Calculated properties

B3LYP-D4/C-PCM with 12 explicit outer waters predicts that aqueous [Cu(NH3)2(OH)(H2O)2]⁺ (square pyramidal, doublet) has a mean bond length from Cu to ammonia of 2.028 Å, a mean bond length from Cu to hydroxide of 1.961 Å, a mean bond length from Cu to water of 2.237 Å, a number of hydrogen bonds donated to the outer waters of 8 and a number of hydrogen bonds accepted from the outer waters of 4.
B3LYP-D4/C-PCM with 12 explicit outer waters predicts that [Cu(NH$_{3}$)(OH)(H$_{2}$O)$_{3}$]⁺ in aqueous solution (square pyramidal, doublet) (remark: a structure keeps a stray imaginary mode) has a mean bond length from Cu to ammonia of 2.021 Å, a mean bond length from Cu to hydroxide of 1.934 Å, a mean bond length from Cu to water of 2.169 Å, a number of hydrogen bonds donated to the outer waters of 8 and a number of hydrogen bonds accepted from the outer waters of 3.
B3LYP-D4/C-PCM with 12 explicit outer waters gives [Cu(NH$_{3}$)$_{2}$]⁺ in aqueous solution (geometry: linear, multiplicity: 1) a mean bond length from Cu to ammonia of 1.929 Å, a number of hydrogen bonds donated to the outer waters of 1 and a number of hydrogen bonds accepted from the outer waters of 0.00.